Simulation summary

Crystal; Symmetry; System; Functional; Remark; Result
a free-standing (011) film of 6 cation layers cut from polar orthorhombic (Pca21) Hf0.5Zr0.5O2; -; polar axis c, Hf and Zr in alternate planes, with 1 × (F⁻ added on the positive face and O replaced by F on the negative face) per 37 Å² cell; HSE06 on r²SCAN+rVV10 geometries; not checked against measurements; "E_surf (mean of both faces, relative to the crystal and free HF and H2O at 0 K) 0.87 J/m2; energy with respect to the bulk monoclinic (P21/c) phase and isolated HF and H2O molecules at 0 K 405.0 meV per cation; bulk energy of the parent phase with respect to monoclinic P21/c bulk 66.5 meV per cation; total-energy change from the pristine slab per charge pair introduced at the surfaces, with HF as reactant and H2O as product (negative = exothermic) -4.004 eV; vacuum level on the side the polarization points toward minus that on the opposite side 2.03 eV; change in ionization potential relative to the bare film (from the bulk VBM, averaged over both surfaces) 0.73 eV"
clean (0001) surface of ruthenium; -; "(2,4-dimethylpentadienyl)(ethylcyclopentadienyl)ruthenium adsorbed on a full inhibitor layer of bis(dimethylamino)dimethylsilane (bound by SiMe2(NMe2)2 → SiC6H17N2* + ½ H2; 1.9 per nm²), less one molecule per cell,, 1.57 nm² cell"; optB88-vdW//r²SCAN+rVV10; not checked against measurements; molecular E_ads, negative for exothermic adsorption -1.39 eV
monoclinic hafnium dioxide; P21/c, No. 14; interstitial tungsten, charge +1, spin 1/2, about C1 symmetry, nucleus: O with 1 W at 2.10 Å and 3 Hf at 2.10 to 2.19 Å, 2.1 Å from the atom with the most spin, mean of 2 alike; r²SCAN on HSE06 geometries; -; "oxygen-17 quadrupole coupling constant (QCC) -2.59 MHz; ∫(ρ↑ − ρ↓) dV over the atom's Voronoi cell 0.028 electrons"
Ru self-diffusion along the coincidence interface of Ru(0001) with β-Si3N4(0001); -; matched at 25:3 surface cells, rotated by 30°, Si3N4 strained by 2.6% and 2.6%; r2SCAN; "this method missed its lab check; an idealized interface"; "Em(V_Ru) along [2-1-10] 1.93 eV; Em(V_Ru) along [01-10] 1.93 eV"
hydroxylated α-Al2O3(0001), with 15.3 bridging OH per nm²; -; "O atom (in C2H6AlO3; bonded to 2 O) of the adsorbed product of the step O-AlMe2* + O3 → O-AlMe(OOOMe)* (earlier: AlMe3 monomer binds at O-H and loses Me as CH4), coverage 0.73 per nm²"; PBEsol ΔSCF on r²SCAN+rVV10 geometries; "its lab check passed, but had no case like this; the product may have lower forms; less sure, as electrons probably drifted into a level that the hole pulls down"; "O 1s XPS peak position on a binding-energy scale zeroed at the adsorbate-free surface's vacuum level and calibrated with one measured line 538.56 eV; O 1s core-level shift with respect to the substrate line 4.21 eV"
two-atom system of uncharged Be and Lu in free space; -; lowest electronic state found; scalar-relativistic r²SCAN; -; "splitting between the two lowest-energy electron configurations found (R = 0.2 Å) 0.85 eV; splitting between the two lowest-energy electron configurations found (R = 0.25 Å) 0.49 eV; splitting between the two lowest-energy electron configurations found (R = 0.3 Å) 0.06 eV; splitting between the two lowest-energy electron configurations found (R = 0.4 Å) 0.27 eV; splitting between the two lowest-energy electron configurations found (R = 0.45 Å) 0.56 eV; splitting between the two lowest-energy electron configurations found (R = 0.5 Å) 0.82 eV"
intergranular diffusion of F along the Σ5 (210)[001] symmetrical tilt boundary in fcc Al; -; -; r2SCAN; this method missed its lab check; "energy difference between substitutional F and the most stable state of F there 0.00 eV; energy of the F_Al–v_Al pair above the most favourable F configuration there 0.18 eV; relative energy of interstitial F, referenced to the most stable F state there 0.22 eV"
reaction MoCl* + H* → Mo* + HCl* on Mo/N-terminated β-Mo2N(001); -; -; rev-vdW-DF2; -; "Mo–Cl distance in the transition state, breaking bond 3.71 Å; transition-state Cl–H distance for the bond being formed 1.42 Å; ν_imag of the transition state (magnitude, slab frozen) 159 cm⁻¹; Bader charge on the adsorbate in the transition state (net) 0.15 e; zero-point energy correction to the forward activation energy 0.01 eV"
two-atom system of uncharged F and Al in free space; -; lowest electronic state found, head-on collision, by centre-of-mass energy; scalar-relativistic Hartree-Fock; not checked against measurements; "distance of closest approach at 1 eV 1.225 Å; distance of closest approach at 3 eV 1.186 Å; distance of closest approach at 10 eV 1.093 Å; distance of closest approach at 30 eV 0.956 Å; distance of closest approach at 100 eV 0.750 Å; distance of closest approach at 300 eV 0.506 Å"
wurtzite GaN; P63mc; interstitial F next to interstitial F, charge -1, spin 1/2, about Cs symmetry, nucleus: Ga with 4 N at 1.96 to 1.97 Å, 1.96 Å from the atom with the most spin; HSE06; -; "CQ(⁶⁹Ga) 20.5 MHz; EFG asymmetry parameter η 0.83; ∫(ρ↑ − ρ↓) dV over the atom's Voronoi cell -0.005 electrons; net s-electron spin within the atom's projector augmented-wave sphere -0.003 electrons; Np↑ − Np↓ in the atom's PAW sphere -0.007 electrons; d-projected spin magnetization within the atom's PAW sphere 0.003 electrons"
glassy InGaZnO4; -; "O atom (bonded to 1 In, 1 Ga and 2 Zn; 3.45 Å from the defect) at an O vacancy (charge +2; the missing O was bonded to 1 In, 1 Ga and 1 Zn; nearest metals In at 2.1 Å, Zn at 2.2 Å, Ga at 2.4 Å, Zn at 2.9 Å and Zn at 3.0 Å)"; HSE06 on r²SCAN geometries; "such values missed their lab check; a learned potential made the glass; the sign means little, as η is near 1"; C_Q(¹⁷O) 1.08 MHz
cubic zinc telluride (ZnTe); F-43m, No. 216; substitutional silver impurity at the zinc site, with the pure elements as reservoirs; rev-vdW-DF2 with HSE06 band edges; not checked against measurements; "defect formation energy at mid-gap 0.85 eV; most stable charge state with the Fermi level at midgap -1 e"